Within transition-state theory on HSE06-D3(BJ)//r2SCAN+rVV10, the etch step (*N)ZrF3 + HF(g) → *NH + ZrF4(g) (HF breaking the last Zr-N back bond; once the site has reacted with 2 HF; Zr in place of the reacting Si atom; the site also has a dative bond to *NH2) on β-Si$_{3}$N$_{4}$(0001) (NH$_{2}$: 6.0 nm⁻², NH: 6.0 nm⁻²) (1.50 nm² slab model) (remark: r2SCAN+rVV10 missed its lab check on barriers; the products lie above the transition state) is found to have a decadic logarithm of the barrier-crossing rate constant in s⁻¹ from the adsorbed state at 25 °C of -7.9, a decadic logarithm of the barrier-crossing rate constant in s⁻¹ from the adsorbed state at 250 °C of 0.9 and a decadic logarithm of the barrier-crossing rate constant in s⁻¹ from the adsorbed state at 600 °C of 5.6. Within rev-vdW-DF2, SiH$_{3}$ on Si-terminated NiSi$_{2}$(111) with 5.2 preadsorbed CH$_{2}$CHCH$_{2}$ per nm² (lateral cell area: 1.15 nm²) (remark: the surface itself rearranges; the layer has a lower arrangement that the search missed; the search may have missed a lower arrangement of the layer) is found to have a q$_{ads}$ (Bader) of -0.03 e, an adsorbate-induced work function change of 0.08 eV and a highest harmonic wavenumber of the adsorbate of 2190 cm^-1.